First-principles data

We ran DFT-r2SCAN on a (201)-oriented BiNb7 surface (No. 200) and found that its surface formation energy is 2.17 J m-2.
When Os7Tc2C (No. 187) is calculated with DFT-HSE06, the calculated band gap is 0.00 eV.
When a (100)-oriented Ir4OsNiTa3Y3Sb6 surface (No. 25) (nonmagnetic calculation) is calculated with DFT-r2SCAN (remark: may be polar), the surface formation energy is 1.65 J m-2.
We ran DFT-r2SCAN on Ni6FeMn3 (No. 8) and found that its calculated density is 8.32 g/cm3, its atomization energy per atom is 4.37 eV/atom and its N(EF) is 0.497 per eV per atom.
When a (11-20)-oriented Pd5Li6As surface (No. 189) is calculated with DFT-r2SCAN, the surface formation energy is 0.93 J m-2.
We ran DFT-r2SCAN on PtCoFe2 (No. 225) and found that its total magnetic moment per atom is 2.22 Bohr magnetons per atom.
We ran r²SCAN+U+rVV10 on Ag4Ni3O8 (C2/m) and found that its calculated band gap is 0.00 eV.
When W4ZrY7N16 (No. 2) is calculated with r²SCAN, quasi-harmonic to first order, the r²SCAN orientation-averaged coefficient of linear thermal expansion at 300 K is 5.9 ppm/K, the mean linear CTE (300–1000 K, r2SCAN) is 6.9 ppm/K, the mode-averaged Grüneisen parameter at 300 K calculated with the r²SCAN functional is 1.15 and the αV BT (300 K, r²SCAN) is 2.36 MPa/K.
When ordered Mg0.25Zn0.75Sb (No. 4) (temperature: 600, bands: hse06, carriers: holes, doping: 19) is calculated with AMSET without the carriers' screening of phonons (r²SCAN's bands fitted to HSE06's, with spin-orbit coupling), the AMSET-calculated hole mobility μh at 600 K is 159 cm²/(V s), the hole drift mobility along the second-best axis at T = 600 K from AMSET is 137 cm²/(V s), the fraction of hole scattering due to polar phonons in the pure crystal at 600 K is 96 %, the Fröhlich scattering rate for holes in the pristine material at 600 K is 32.1 per ps, the AMSET-calculated mobility at 600 K for a hole concentration of 10¹⁹ cm⁻³ is 136 cm²/(V s) and the p-type conductivity at p = 10¹⁹ cm⁻³ and 600 K (AMSET) is 217 S/cm.
When Sn3Mn8Ca4Na4Sb5 (No. 99) (double counting: fixed, bands: r2scan, kelvin: 600) is calculated with r²SCAN+DMFT at 600 K with a fixed double counting, paramagnetic, with an assumed rate for phonons, the ρ_DMFT(600 K) is 1371 μΩ-cm and the thermopower S (DMFT, PM phase, 600 K) is -30 uV/K.
We ran r²SCAN+rVV10 on a (100)-oriented sulvanite-type copper vanadium telluride surface and found that its E_vac − E_VBM is 4.40 eV.
When Ti2ZrO3 (No. 189) is calculated with r²SCAN+U, the ΔHf is -2.70 eV/atom.
When GaMgSrNaSe4 (No. 82) is calculated with DFT-r2SCAN, the ΔHf is -1.42 eV/atom.
When silver orthoborate (Ag3BO3) (No. 155) is calculated with r²SCAN+rVV10, the calculated density is 6.97 g/cm3, the E_compound − E_competing phases is 58 meV atom⁻¹, the atomization energy per atom is 4.44 eV/atom and the N(EF) is 0.17 per eV per atom.
When InBi2K2RbS6 (No. 164) is calculated with r²SCAN+rVV10, the cell volume per atom is 26.2 A^3/atom.
We ran DFT-r2SCAN on Ta4Nb2C5 (C2/m) and found that its root mean square Fermi velocity is 4.63 10⁵ m/s, its unscreened plasma frequency along a is 4.10 eV, its plasma frequency along the b axis is 3.98 eV and its ħω_p,c is 3.50 eV.
We ran DFT-HSE06 on Li6Hf2Zr5TiNi8In6Pb2 (Cm) and found that its calculated band gap is 0.00 eV.
When protactinium dicarbide (PaC2) (No. 139) is calculated with r²SCAN, at 300 K with vibrations, the vibrationally corrected r²SCAN volume at 300 K is 13.46 A^3/atom.
We ran Boltzmann equation in r²SCAN on Be3SiAs2Se2 (No. 115) (temperature: 300, grain: 20) and found that its average lattice thermal conductivity at 300 K from the Boltzmann transport equation with r2SCAN is 80.52 W m-1 K-1, its lowest principal lattice thermal conductivity at 300 K from the phonon Boltzmann equation with r2SCAN force constants is 60.67 W m-1 K-1, its anisotropy factor κ_lat(max)/κ_lat(min) at T = 300 K from the BTE with the r2SCAN meta-GGA is 1.49, its mean fractional phonon linewidth at T = 300 K from r²SCAN Boltzmann transport calculations is 0.23 %, its relative coherence contribution to the lattice thermal conductivity at 300 K (BTE, r2SCAN) is 0.09 % and its r2SCAN orientationally averaged lattice thermal conductivity κ_lat for 20 nm grains at 300 K is 10.16 W m-1 K-1.
When GaCsSe2 (No. 15) (gap: G0W0, wavelength: 193, period: 100, width: 30, height: 150) is calculated with Meep, on r²SCAN with the gap of G₀W₀@r²SCAN, the polarization contrast ratio of the wire grid at a wavelength of 193 nm is 40.8 dB and the transmittance of the wire-grid polarizer at 193 nm is 18 %.
When Sc4N3 (R-3m) is calculated with DFT-r2SCAN, the compression modulus is 136 GPa.
When Cr2Nb2C3 (No. 12) is calculated with DFT-r2SCAN, the ΔHf is -0.38 eV/atom.
When AlNiCo3Fe2Si (No. 160) is calculated with DFT-r2SCAN, the ΔHf is -0.39 eV/atom.
When a (0001)-oriented ordered BaSn1.5Ge1.5 surface (No. 187) is calculated with DFT-r2SCAN, the surface formation energy is 0.38 J m-2.
We ran DFT-r2SCAN on tetragonal lanthanum vanadate (No. 141) and found that its calculated density is 4.62 g/cm3, its E_compound − E_competing phases is -172 meV atom⁻¹ and its atomization energy per atom is 6.61 eV/atom.
We ran DFT-r2SCAN on Au3TaTe4 (P-43m) (temperature: 900, carriers: electrons, doping: 19) and found that its AMSET n-type PF_best/PF_worst at 900 K and the optimal doping for the best axis is 1.0, its peak dimensionless figure of merit for electron carriers at 900 K with an assumed phonon thermal conductivity κph is 1.04, its deformation potential constant E1 for electrons is 0.9 eV and its ε∞ used in AMSET is 9.6.
When gallium selenide (GaSe) (No. 164) is calculated with evGW0, the calculated band gap is 2.03 eV. When GaSe (phase not stated) is measured, the band gap is 2.01 eV.
When Nb2Ti2C3Cl2 (No. 164) is calculated with isotropic Eliashberg theory in PBEsol, the isotropic Migdal–Eliashberg critical temperature is 1.9 K.
When GaBiO3 (No. 26) is calculated with r²SCAN, for one domain at 0 K, the absolute c-axis piezoelectric strain coefficient d33 is 22.8 pC/N.
When Sc5Se4 (No. 166) is calculated with DFT-PBEsol, the calculated density is 4.83 g/cm3, the E_compound − E_competing phases is 73 meV atom⁻¹ and the N(EF) is 0.89 per eV per atom.
When CdI2-type cobalt dioxide is calculated with r²SCAN+U, the calculated density is 4.80 g/cm3.
We ran DFT-r2SCAN on Ga4MnZnS8 (No. 81) and found that its ΔHf is -0.90 eV/atom.